DFT results

amorphous InGaZnO4 of low density (4.75 g/cm³), O atom (bonded to 1 In, 1 Ga and 1 Zn; 1.59 Å from the defect) at interstitial H (charge -1; as a hydroxyl; nearest metals Ga at 2.4 Å, Zn at 2.7 Å, In at 2.7 Å, In at 2.9 Å and Ga at 2.9 Å) by LAK on r²SCAN geometries (remark: such values missed their lab check; a learned potential made the glass; it may ionize in a larger cell; metals trap two of the electrons, and in HSE06 such forms are almost never as stable as charge +1) -> electric quadrupole coupling constant C_Q of the O-17 nucleus 3.46 MHz